Calculated properties

At the r2SCAN level, cadmium selenide (space group P6<sub>3</sub>mc) (wurtzite-type, stretched along [0001] with transverse and shear stresses relaxed to zero) shows a bond distance r_Cd–Se (bond with the largest elongation, ε<sub>tensile</sub> = 20%) of 3.222 Å.